Calculated properties

At the DFT (r2SCAN) level, ScRhPdCu in Pmmm shows a bare intraband plasma frequency ħω_p of 4.70 eV, a lowest unscreened intraband plasma energy over electric-field directions of 4.04 eV, a lowest-energy plasmon of 9.15 eV, a fraction of incident sunlight absorbed by an opaque specimen of 44 %, a daylight transmission at 10 nm thickness of 12 % and an energy width ΔE of the hyperbolic window of 0.00 eV.

According to DFT (r2SCAN), Y$_{2}$Pt$_{9}$Sb in P4/mmm has a bare intraband plasma frequency ħω_p of 3.06 eV, a lowest unscreened intraband plasma energy over electric-field directions of 2.93 eV, a lowest-energy plasmon of 13.03 eV, a fraction of incident sunlight absorbed by an opaque specimen of 44 %, a daylight transmission at 10 nm thickness of 15 % and an energy width ΔE of the hyperbolic window of 0.00 eV.

According to DFT (r2SCAN), La6CS5 in C2/m has a bare intraband plasma frequency ħω_p of 3.96 eV, a lowest unscreened intraband plasma energy over electric-field directions of 3.79 eV, a lowest-energy plasmon of 11.83 eV, a fraction of incident sunlight absorbed by an opaque specimen of 52 %, a daylight transmission at 10 nm thickness of 75 % and an energy width ΔE of the hyperbolic window of 0.00 eV.

According to DFT (r2SCAN), YIr3Ge2 in P6/mmm has a bare intraband plasma frequency ħω_p of 5.43 eV, a lowest unscreened intraband plasma energy over electric-field directions of 2.93 eV, a lowest-energy plasmon of 18.75 eV, a fraction of incident sunlight absorbed by an opaque specimen of 39 %, a daylight transmission at 10 nm thickness of 24 % and an energy width ΔE of the hyperbolic window of 0.00 eV.

According to DFT (r2SCAN), MoRh$_{3}$Ga$_{2}$ in P4/mmm has a bare intraband plasma frequency ħω_p of 4.70 eV, a lowest unscreened intraband plasma energy over electric-field directions of 4.43 eV, a lowest-energy plasmon of 14.01 eV, a quasi-static Q$_{LSPR}$ (−ε$_{1}$/ε$_{2}$) at 633 nm of 0.05, a fraction of incident sunlight absorbed by an opaque specimen of 40 % and a daylight transmission at 10 nm thickness of 18 %.

At the DFT (r2SCAN) level, Y$_{3}$Pd$_{4}$Sn$_{4}$ in Immm shows a bare intraband plasma frequency ħω_p of 3.07 eV, a lowest unscreened intraband plasma energy over electric-field directions of 2.97 eV, a lowest-energy plasmon of 13.36 eV, a fraction of incident sunlight absorbed by an opaque specimen of 50 %, a daylight transmission at 10 nm thickness of 28 % and an energy width ΔE of the hyperbolic window of 0.00 eV.

According to DFT (r2SCAN), ZrAl$_{2}$Ge$_{2}$ in Cmcm has a bare intraband plasma frequency ħω_p of 4.84 eV, a lowest unscreened intraband plasma energy over electric-field directions of 3.32 eV, a lowest-energy plasmon of 17.24 eV, a fraction of incident sunlight absorbed by an opaque specimen of 37 %, a daylight transmission at 10 nm thickness of 11 % and an energy width ΔE of the hyperbolic window of 0.00 eV.

According to DFT (r2SCAN), MgZr$_{2}$Rh$_{3}$ in P4/mmm has a bare intraband plasma frequency ħω_p of 4.18 eV, a lowest unscreened intraband plasma energy over electric-field directions of 2.76 eV, a lowest-energy plasmon of 12.55 eV, a quasi-static Q$_{LSPR}$ (−ε$_{1}$/ε$_{2}$) at 633 nm of 0.02, a fraction of incident sunlight absorbed by an opaque specimen of 45 % and a daylight transmission at 10 nm thickness of 34 %.

According to DFT (r2SCAN), Mg$_{8}$NiGa$_{2}$ in C2/m has a bare intraband plasma frequency ħω_p of 5.02 eV, a lowest unscreened intraband plasma energy over electric-field directions of 4.57 eV, a lowest-energy plasmon of 12.28 eV, a quasi-static Q$_{LSPR}$ (−ε$_{1}$/ε$_{2}$) at 633 nm of 0.52, a fraction of incident sunlight absorbed by an opaque specimen of 28 % and a daylight transmission at 10 nm thickness of 13 %.

According to DFT (r2SCAN), Ti$_{2}$NbSi in Cmcm has a bare intraband plasma frequency ħω_p of 3.08 eV, a lowest unscreened intraband plasma energy over electric-field directions of 2.49 eV, a lowest-energy plasmon of 19.01 eV, a fraction of incident sunlight absorbed by an opaque specimen of 42 %, a daylight transmission at 10 nm thickness of 21 % and an energy width ΔE of the hyperbolic window of 0.00 eV.

According to DFT (r2SCAN), Nb6RuAu in Pm-3 has a bare intraband plasma frequency ħω_p of 3.12 eV, a quasi-static Q$_{LSPR}$ (−ε$_{1}$/ε$_{2}$) at 633 nm of 0.29, a fraction of incident sunlight absorbed by an opaque specimen of 32 %, a daylight transmission at 10 nm thickness of 12 % and an average interband contribution to Im(ε) in the 800–2500 nm range of 71.

At the DFT (r2SCAN) level, Mg$_{3}$NiAl$_{3}$Si$_{2}$ in P-62m shows a bare intraband plasma frequency ħω_p of 4.40 eV, a lowest unscreened intraband plasma energy over electric-field directions of 3.68 eV, a lowest-energy plasmon of 15.94 eV, a fraction of incident sunlight absorbed by an opaque specimen of 41 %, a daylight transmission at 10 nm thickness of 13 % and an energy width ΔE of the hyperbolic window of 0.00 eV.

At the DFT (r2SCAN) level, Zn$_{2}$InAs$_{2}$ in P-3m1 shows a bare intraband plasma frequency ħω_p of 4.40 eV, a lowest unscreened intraband plasma energy over electric-field directions of 4.16 eV, a lowest-energy plasmon of 14.54 eV, a fraction of incident sunlight absorbed by an opaque specimen of 50 %, a daylight transmission at 10 nm thickness of 20 % and an energy width ΔE of the hyperbolic window of 0.00 eV.

At the r²SCAN+rVV10 level, AsN2Se2 in C2/m shows a bare intraband plasma frequency ħω_p of 2.98 eV, a lowest unscreened intraband plasma energy over electric-field directions of 0.14 eV, a lowest-energy plasmon of 7.84 eV, an interband threshold energy E$_{ib}$ of 0.53 eV, a fraction of incident sunlight absorbed by an opaque specimen of 68 % and a daylight transmission at 10 nm thickness of 66 %.

At the DFT (r2SCAN) level, SrIrPd$_{2}$Ga$_{4}$ in R-3m shows a bare intraband plasma frequency ħω_p of 4.63 eV, a lowest unscreened intraband plasma energy over electric-field directions of 2.72 eV, a lowest-energy plasmon of 13.77 eV, a quasi-static Q$_{LSPR}$ (−ε$_{1}$/ε$_{2}$) at 633 nm of 0.08, a fraction of incident sunlight absorbed by an opaque specimen of 46 % and a daylight transmission at 10 nm thickness of 33 %.

According to DFT (r2SCAN), LaSc$_{2}$P$_{3}$ in P-3m1 has a bare intraband plasma frequency ħω_p of 2.01 eV, a lowest-energy plasmon of 16.00 eV, a fraction of incident sunlight absorbed by an opaque specimen of 60 %, a daylight transmission at 10 nm thickness of 36 %, an energy width ΔE of the hyperbolic window of 0.00 eV and an average interband contribution to Im(ε) in the 800–2500 nm range of 9.2.